When a (001) slab of Hf$_{5}$P$_{10}$Pa$_{2}$U$_{2}$ (P-1, #2) is calculated with r²SCAN, the work function is 3.86 eV.
We ran r²SCAN+rVV10 on the (0001) surface of 1T-TiSe2 (P-3m1) and found that its work function is 5.54 eV.
We ran r²SCAN on a (221) slab of AlCoPt$_{2}$ (P4/mmm, #123) and found that its work function is 4.62 eV.
We ran r²SCAN on a (201) slab of CuGePt$_{14}$ (P-1, #2) and found that its work function is 5.58 eV.
When the (10-17) surface of Sb7Te (R-3m) is calculated with r²SCAN+rVV10, the work function is 4.62 eV.
We ran r²SCAN on the (30-32) surface of Zr3CuBe5 (P-62m) and found that its work function is 3.71 eV.
When a (211) slab of Co$_{2}$GeTi (Fm-3m, #225) is calculated with r²SCAN, the work function is 3.90 eV.
When the (041) surface of Mo2N3 (Cmcm) is calculated with GGA-PBEsol, the work function is 5.50 eV.